First-principles data

Rb₃NaW₂O₈ (space group #164) was studied in DD-r2SCANH with spin-orbit coupling, where its computed band gap equals 8.72 eV.
Within rev-vdW-DF2, HgICl (space group #59) is found to have a net spin moment of 0.00 μB/atom.
Within r2SCAN with independent particles and HSE06's gap, where absorption reaches 1 per μm, wurtzite BAs (gap: HSE06, wavelength: 589, thickness: 500) (remark: by direct transitions alone, 1.79 eV above the indirect gap) is found to have an E(α = 1 μm⁻¹) of 3.57 eV.
double perovskite Ca₂MgTeO₆ was studied in r2SCAN, where its net spin moment equals 0.00 μB/atom.
the Hg center in Al₁₈Ga₁₂In₆N₃₆ was studied in HSE06 configuration-coordinate curves (equal parabolas), with PBE+U band edges corrected to HSE06, where its hole capture barrier equals 0.644 eV.
Within r2SCAN+rVV10, the (112) surface of ThPt3B (space group P4mm) is found to have a surface energy per unit area of 1.78 J/m².
Within r2SCAN+rVV10, Lu₂SnSe₄ (space group #227) is found to have an average volume per atom of 29.4 Å³/atom.
Within r2SCAN+rVV10, ZrTiAs (space group I4/mmm) is found to have a net spin moment of 0.00 μB/atom.